DFT results

α-Ta2C (space group P-3m1), +2.4% biaxial strain in the (0001) plane, other dimensions held
functional: PBE
calculated band gap: 0.0 eV
experiment: unstrained Ta2C (P-3m1): band gap 0 eV (a metal, no gap)

orthorhombic MnNiGe (space group Pnma), +1.2% uniaxial strain along [010]
functional: optB88-vdW
density of states within about 0.4 eV of the Fermi level: 0.538 states/eV per atom
spin polarisation near the Fermi level: -36.84 %
largest spin moment on one atom: 2.974 μB